DFT results

| formula | symmetry | case | theory | remark | result |
|---|---|---|---|---|---|
| a-Al$_2$O$_3$ | - | reaction Al-O + HF → Al-F + H-O of one molecule with one Al-O bond, at a typical 1.74 Å bond making Al–O–Al angles of 114° and 116°, target Al bonded to 4 O, leaving O to 3 Al | r²SCAN+rVV10 | this method missed its lab check on reaction energies; a learned potential made the glass; other bonds change too; the search is unsure in glasses with a metal; the molecule splits at another bond first; the attacked bond doesn't fully break | G(products) − G(reactants) at 25 °C with each gas at 1 bar 0.89 eV; G(products) − G(reactants) at 400 °C with each gas at 1 bar 1.48 eV; G(products) − G(reactants) at 900 °C with each gas at 1 bar 2.25 eV |
| elementary step Al(CH₃)₂* + RuF₅* → Al(CH₃)₂F* + RuF₄* on Al-terminated RuAl(100) | - | - | harmonic transition-state theory on RPBE//rev-vdW-DF2 | - | log10 of the reverse rate constant in s⁻¹ at 300 °C, per site at unit coverages -11.0 |
| N dangling bond (backed by two Ga and one Al) with added H near the interface of SiO2 on the polar faces of Al0.25Ga0.75N | - | SiO$_2$/Al$_{0.25}$Ga$_{0.75}$N interface 2, nitrogen-polar (000-1) orientation of the Al$_{0.25}$Ga$_{0.75}$N, 1.1 Å into the Al$_{0.25}$Ga$_{0.75}$N | HSE06 | one site in one model | net spin moment of the cell at charge 0 0.00 μB |
| a single Cu adatom at an A step (with a square microfacet) of Ir(111) | - | - | r²SCAN+rVV10 | this method missed its lab check on barriers | upper-terrace diffusion barrier (hopping) 0.170 eV; hop barrier for an adatom attached at the step's foot, moving along the step 0.666 eV; step-edge crossing barrier for a downward hop, referenced to the adatom at the upper edge 0.236 eV; ES barrier for descent by hopping, E$_{saddle}$(step) − E$_{saddle}$(terrace) 0.083 eV |
| WOCl$_4$ adsorbed on a bare NiSi(010) slab, Pnma convention with the shortest lattice constant along b | - | molecular adsorption, coverage 0.89 nm⁻² | r²SCAN+rVV10 | the thin slab distorts; the surface is metastable, as it has a lower form; at best metastable, as a reacted form is lower in r2SCAN+rVV10 | maximum change in W–O bond length upon adsorption 0.152 Å |
| gaseous MoH2F⁻ | - | quintet, anion of: fluorodihydridomolybdenum | ωB97X-D3(BJ) | - | harmonic vibrational frequency of mode 1 of 6 (ascending order) 220 1/cm; harmonic vibrational frequency of mode 2 of 6 (ascending order) 326 1/cm; harmonic vibrational frequency of mode 3 of 6 (ascending order) 457 1/cm; harmonic vibrational frequency of mode 4 of 6 (ascending order) 585 1/cm; harmonic vibrational frequency of mode 5 of 6 (ascending order) 1568 1/cm; harmonic vibrational frequency of mode 6 of 6 (ascending order) 1647 1/cm |
| Al$_2$Cu | I4/mcm | randomly distributed O interstitials, 2.9 for every 100 atomic sites of the perfect crystal | r²SCAN on PBEsol geometries | - | N(E$_F$) 0.29 states/(eV atom) |
| gaseous IrOCl3 | - | name: trichlorooxoiridium | PBE0-D3(BJ)//ωB97X-D3(BJ) | not checked against measurements | VIE 9.93 eV; adiabatic IP 9.84 eV; vertical first electron affinity 2.88 eV |
| hafnon (HfSiO$_4$) | - | H–H defect pair ($\mathrm{H_{i}}$–$\mathrm{H_{i}}$), lowest-energy configuration for each charge state | DD-r²SCAN | the pair may not be bound; not checked against measurements | (+2/0) level relative to the valence band maximum 4.58 eV; pressure derivative of the (+2/0) level position above the valence-band maximum -3 meV/GPa; pressure coefficient of the (+2/0) transition level relative to the conduction band, as depth below the CBM 27 meV/GPa |
| CuCp adsorbed on Cu(111) | - | - | RPBE//rev-vdW-DF2 | the same calculation in rev-vdW-DF2 missed its lab check | ΔE$_f$ (vs. Cu(s), CH$_4$(g), H$_2$(g)) 6.90 eV |
| N diffusion into the Al(111) surface | - | 2.0 N atoms per nm², from the lowest-energy adsorption site to the lowest-energy subsurface site at depth ≤ 2.15 Å | BEEF-vdW + harmonic transition-state theory on rescaled rev-vdW-DF2 geometries and vibrations | a lower route may have been missed | log₁₀ rate constant (s⁻¹) at 200 °C 0.4; log₁₀ rate constant (s⁻¹) at 300 °C 2.6; log₁₀ rate constant (s⁻¹) at 400 °C 4.2 |
| amorphous Si$_3$N$_4$, surface groups: 4.3 NH$_2$/nm² + 4.3 NH/nm² | - | reaction N-H* + HfCp(NMe2)3 → N-Hf(C5H5)(NMe2)2* + HNMe2 (HfCp(NMe2)3 = (cyclopentadienyl)tris(dimethylamido)hafnium) at a full inhibitor layer of 2,2,6,6-tetramethyl-3,5-heptanedione (enol) (bound by Hthd + NH2* → C11H19O2* + NH3; 1.7 per nm²), lateral cell area: 1.16 nm² | HSE06-D3(BJ)//r²SCAN+rVV10 | not checked against measurements; from a constrained structure, not a true saddle; its edge-sharing tetrahedra may be unusually reactive; one patch of a glass that a learned potential made; the slab has a lower form | transition-state energy referenced to the reactants at infinite separation 6.61 eV; activation energy E$_a$ referenced to the adsorbed state 7.36 eV; ΔE‡ shift of the TS level by the inhibitor (inhibited − uninhibited, best site on each) 7.20 eV |
| VF$_2$ | P4$_2$/mnm | - | rev-vdW-DF2 | has imaginary modes; open d shells are described poorly without a U | highest phonon wavenumber, LO-TO splitting not included 502 1/cm; ZPE 0.051 eV atom⁻¹; molar vibrational entropy at 298 K (per mole of formula units) 70.5 J/(mol K) |
| an isolated pair of neutral Li and Au atoms | - | lowest electronic state found, classical scattering by the repulsive part of the potential, by centre-of-mass energy | scalar-relativistic CCSD(T) | not checked against measurements | momentum transfer cross-section σ$_{mt}$ at a collision energy of 100 eV 2.20 Å²; momentum transfer cross-section σ$_{mt}$ at a collision energy of 300 eV 1.19 Å²; momentum transfer cross-section σ$_{mt}$ at a collision energy of 1000 eV 0.542 Å²; momentum transfer cross-section σ$_{mt}$ at a collision energy of 3000 eV 0.230 Å² |
| Ca2Pd2Ge | Fdd2 | r2SCAN structure, axes c < a < b | LAK | - | ρ₀λ product along a (constant mean free path approximation) 61.9 ×10⁻¹⁶ Ω m²; (ρ₀λ)_b, constant mean free path 51.4 ×10⁻¹⁶ Ω m²; (ρ₀λ)_c, constant mean free path 160 ×10⁻¹⁶ Ω m²; ρ$_{0λ}$ from the directionally averaged conductivity in the constant-mean-free-path approximation 71.7 ×10⁻¹⁶ Ω m² |
| the gas-phase reaction W(NMe2)6 → W(NMe2)5 + NMe2 | - | - | r²SCAN-D4//PBE0-D3(BJ) | not checked against measurements | bond dissociation energy at 298 K (as an enthalpy) 241.5 kJ/mol |
| gaseous Fe(OAc)2 | - | name: bis(acetato)iron | ωB97M-V//ωB97X-D3(BJ) | - | energy of the relaxed cation relative to the cation at the neutral geometry -0.54 eV; change in anion energy upon optimization from the neutral structure (anion rearranges) -0.58 eV |
| CuCl2(001) | - | reaction Cu(NH3)2* + 2 Cl* → Cu vacancy + CuCl2(NH3)2(g) at a top Cu atom (originally bonded to 4 Cl), 1.67 nm² cell | RPBE//r²SCAN+rVV10 | not checked against measurements; a lower magnetic state may exist; a state may be metastable; its electronic state is in doubt | desorption energy (E$_{des}$) of the etch product -0.15 eV |
| lone Mo ad-atom on Rh(100) | - | - | transition-state theory on r²SCAN+rVV10 | this method missed its lab check on barriers; the program warned about an electronic state; the prefactor is assumed, and may be tenfold off | per-path rate constant for adatom exchange with a surface atom at 25 °C 0.00045 s⁻¹; per-path rate constant for adatom exchange with a surface atom at 100 °C 0.71 s⁻¹; per-path rate constant for adatom exchange with a surface atom at 250 °C 3100 s⁻¹; per-path rate constant for adatom exchange with a surface atom at 400 °C 320000 s⁻¹ |
| amorphous In-Ga-Zn-O (In:Ga:Zn = 2:1:1) | - | O atom (neighbours Zn at 1.98 Å (which has 5 O), In at 2.02 Å (5 O), In at 2.15 Å (6 O); 3.02 Å from the defect) at an O vacancy (charge 0; the missing O was bonded to 2 In and 1 Ga; nearest metals Ga at 1.6 Å, In at 1.9 Å, In at 2.6 Å, Zn at 2.7 Å and Zn at 2.9 Å) | HSE06 on r²SCAN geometries | such values missed their lab check; a learned potential made the glass; the sign means little, as η is near 1 | ¹⁷O QCC (C_Q) -6.22 MHz; EFG asymmetry parameter η 0.92 |
| bare Si(100) in the p(2×2) buckled-dimer reconstruction | - | C atom (bonded to 3 H and B; one of 3 alike) of intact adsorbed BMe3, adsorbed at an areal density of 0.85/nm² | PBEsol ΔSCF on r²SCAN+rVV10 geometries | its lab check passed, but had no case like this; at best metastable, as a reacted form is lower | BE(C 1s) relative to E$_{vac}$ of the surface prior to adsorption (single-line experimental calibration) 287.68 eV |
| N_O in amorphous In-Ga-Zn-O (In:Ga:Zn = 3:2:1) | - | 4-fold O site, pre-defect distances 1.88/1.89 Å to Ga and 2.25/2.29 Å to In | HSE06 (relaxed in HSE06) | a learned potential made the glass; not checked against measurements, and a related check on crystals missed; one site in one model | (+1/0) level's depth below the conduction band minimum 0.66 eV; (0/-1) level's depth below the conduction band minimum 1.04 eV; (+1/-1) level relative to the valence band maximum 1.58 eV; (+1/0) level relative to the valence band maximum 1.77 eV; (0/-1) level relative to the valence band maximum 1.39 eV |
| ordered Hf$_{0.5}$Zr$_{0.5}$O$_2$ | Pc | Hf-site W (WHf), spin magnetic moments of 3 and 2 μB in charge states -1 and -2, respectively | HISS | one charge is never the lowest (negative U) | configuration-coordinate difference ΔQ between the q = -1 and q = -2 equilibrium geometries 3.67 amu^½ Å; ΔR$_{max}$ between charge states -1 and -2 0.22 Å |
| amorphous In$_2$O$_3$ | - | In atom (bonded to 7 O; 3.59 Å from the defect) at an O vacancy (charge 0; the missing O was bonded to 3 In; nearest metals In at 1.5 Å, In at 1.8 Å, In at 3.0 Å, In at 3.6 Å and In at 3.7 Å) | HSE06 on r²SCAN geometries | such values missed their lab check, which had only other elements; a learned potential made the glass | QCC C_Q for In-115 -122 MHz |
| Si–Br bond-breaking reaction in water between HF and the Si(SiH$_3$)$_3$–Br cluster model of halogen-etched Si | - | 1 further explicit water, etchant at 1 mol/L, associative path | DLPNO-CCSD(T)/CBS//B3LYP-D4 plus ωB97M-V/SMD solvation | this method missed its lab check; the change with temperature is unreliable; rough, as its top isn't a saddle | log10 of the Eyring rate constant per bond (s⁻¹) at 80 °C and 1 M etchant -2.4 |
| reaction Ti(N(CH3)2)2Cl2* → Ti(CH3NCH2)(N(CH3)2)Cl2* + H* on N/Ti-terminated TiN(100) | - | - | r²SCAN+rVV10//rev-vdW-DF2 | this method puts whole depositions too far uphill | reaction energy relative to isolated adsorbed species, without coadsorbate interactions 0.97 eV |
| fluorinated β-Ga$_2$O$_3$(010) with 11.6 F/nm² | - | reaction Ga* + 3 F* + 2 SiBr4(g) → Ga vacancy + GaFBr2(g) + 2 SiFBr3(g) at a top Ga atom (originally bonded to 3 F and 2 O), lateral cell area of 1.37 nm² | HSE06-D3(BJ)//r²SCAN+rVV10 | r2SCAN+rVV10 missed its lab check on which materials etch; the surface is metastable, as it has a lower form | overall reaction energy, normalised to the number of atoms removed 2.31 eV |
| organosilica glass (SiCOH) with equimolar CH3 and Si (model composition Si$_{22}$C$_{22}$O$_{33}$H$_{66}$) | - | reaction Si-CH3 + HF → Si-F + CH4 of one molecule with one Si-CH3 bond, at a typical Si–C linkage of 1.84 Å, target Si bonded to 3 O and 1 C, leaving C to 3 H and 1 Si, with Si–C–X angles of 109°, 111° and 113° | r²SCAN on r²SCAN+rVV10 geometries | barely checked against measurements; the glass is a bond-switching model; probably about 0.2 eV too low, to judge by coupled cluster on molecules | saddle-point energy (isolated molecule + pristine glass taken as zero) 1.54 eV; E$_{act}$ with respect to the molecule's most favorable state next to the bond 1.87 eV |
| amorphous SiO$_2$ with 4.1 OH per 100 Å² of surface | - | Mo(CO)6 adsorbed on a full inhibitor layer of trimethoxy(phenyl)silane (bound by SiPh(OMe)3 + H* → SiC8H11O2* + CH4O; 2.1 per nm²), A = 1.45 nm², P = 10 Pa | transition-state theory on HSE06-D3(BJ)//r²SCAN+rVV10 | not checked against measurements; one patch of a glass that a learned potential made; the slab has a lower form; with estimated vibrations | base-10 logarithm of the equilibrium fractional coverage of the intact adsorbate at 250 °C, without reactions -6.7 |
| polar-face SiO$_2$/4H-SiC structure with one Si atom near the interface replaced by C | - | distance from interface 1 0.8 Å, within 4H-SiC, (0001) Si-face in contact with SiO$_2$ | TASK | one site in one model; includes a wider rearrangement of the stack; the same calculation in HSE06 missed its lab check | E(+2/0) − E$_V$ in terms of the 4H-SiC valence band edge 0.16 eV |
| gaseous La(OH)⁺ | - | doublet, cation of: hydroxolanthanum | ωB97X-D3(BJ) | - | ZPE 0.337 eV |
| Ca/Ti co-substituted wurtzite AlN with cation-site fractions of 8.33% Ca and 8.33% Ti | - | fully relaxed, single Al$_{40}$Ca$_4$Ti$_4$N$_{48}$ SQS, single domain | PBEsol | not checked against measurements | piezoelectric coefficient e$_{33}$ 1.78 C/m2; piezoelectric coefficient e$_{31}$ -0.59 C/m2; piezoelectric coefficient e$_{15}$ -0.34 C/m2; piezoelectric modulus e$_{31}$,f of a laterally clamped film -1.35 C/m2 |